{"compound": "MnCoCuNi", "space_group": "Pmmm, no. 47", "method": "DFT (r2SCAN)", "remark": "doubtful", "ΔH_mix relative to MnCo2Ni (P4/mmm) and MnCu2Ni (P4/mmm) [meV atom⁻¹]": 14.88}